First-principles data

Formula; System; Method; Remark; Adsorption energy (negative if bound) [eV]
OH adsorbed on bare α-quartz SiO2(0001), closed by siloxane bridges; coverage 0.70 per nm², intact; HSE06-D3//r2SCAN+rVV10; "not checked against measurements; a bond of the surface opens"; -0.82